{"compound": "In4AlAs5 (indium aluminum arsenide)", "space_group": "R3m", "system": "keeping the In4AlP5 lattice", "method": "DFT-PBEsol", "average nearest-neighbour interatomic distance [Å]": 2.490, "average As-site bond length (4 nearest neighbors) [Å]": 2.512}
{"compound": "ZrNbN2", "space_group": "P-6m2", "system": "-1% biaxial strain in the (0001) plane", "method": "optB88-vdW", "volume per atom [Å³/atom]": 11.3}
{"compound": "Fe2As", "space_group": "P4/nmm", "system": "no spin", "method": "DFT (LDA)", "DOS near EF (about ±0.2 eV) [states/eV per atom]": 2.047}
{"compound": "Sr2Fe2F9", "space_group": "P21", "method": "PBE+U", "volume per atom [Å³/atom]": 14.7}
{"compound": "Ca1 O6 Pb1 Sr1 Ti1", "space_group": "I-4", "method": "DFT-PBEsol", "min. optical phonon freq. at Γ (imag. as negative) [cm⁻¹]": -136.7}
{"compound": "As4 Mg2 Si1 Sn1", "space_group": "I-4", "system": "ε_biax = -3% in the (110) plane, all other strains zero", "method": "PET-OMAD-S (machine-learned potential)", "E_strained − E_unstrained [meV atom⁻¹]": 18.39, "avg. in-plane stress (+ = tension) [GPa]": -4.096}
{"compound": "Al3Ta3N8 (aluminum tantalum nitride)", "space_group": "P-6", "method": "DFT (LDA)", "unit cell dimension a [Å]": 8.244, "lattice parameter c [Å]": 3.253, "density ρ [g/cm3]": 6.381, "average nearest-neighbour interatomic distance [Å]": 1.864, "minimum distance from Ta to its nearest neighbors [Å]": 1.875, "d_max from Ta to its first coordination shell [Å]": 1.982}
{"compound": "In2CO", "space_group": "R3m", "method": "SevenNet-l3i5 (machine-learned potential)", "remark": "without LO-TO splitting", "highest optical phonon frequency at Γ [cm⁻¹]": 623}
{"compound": "Al1 B1 Ga2 P4", "space_group": "Cm", "method": "DFT-PBEsol", "me* [mₑ]": 0.41}
{"compound": "F12 Li1 Na1 Sb2", "space_group": "R-3m", "method": "DFT-PBE", "density ρ [g/cm3]": 3.010, "average nearest-neighbour interatomic distance [Å]": 1.951, "unit cell dimension a [Å]": 5.752, "lattice parameter c [Å]": 28.96, "average Sb-site bond length (6 nearest neighbors) [Å]": 1.917}
{"compound": "BaAl2SnO6 (barium aluminum tin oxide)", "space_group": "R3", "method": "BLYP", "me* [mₑ]": 0.33}
{"compound": "TiTa2Co3", "space_group": "P-3", "method": "DFT-PBE", "volume per atom [Å³/atom]": 13.9}
{"compound": "Al4 As1 P2 Sb1", "space_group": "Cm", "method": "PBE0@PBE", "theoretical band gap Eg [eV]": 2.07}
{"compound": "C1 Cr3 N3 Ru1", "space_group": "P3m1", "method": "r2SCAN+rVV10", "volume per atom [Å³/atom]": 8.5}
{"compound": "GaTaCSn", "space_group": "P3m1", "system": "at 1.5 GPa", "method": "DFT-PBEsol", "unit cell dimension a [Å]": 3.193, "lattice parameter c [Å]": 15.53, "density ρ [g/cm3]": 9.240, "average nearest-neighbour interatomic distance [Å]": 2.245, "d_avg (Sn site to first-shell neighbours) [Å]": 3.055}
{"compound": "HfN (hafnium nitride)", "space_group": "P6_3/mmc", "method": "SevenNet-l3i5 (machine-learned potential)", "formation energy per atom [eV atom⁻¹]": -1.76, "lab value": "HfN (cubic, Fm-3m): formation enthalpy -88.24 kcal/mol, or -1.913 eV/atom"}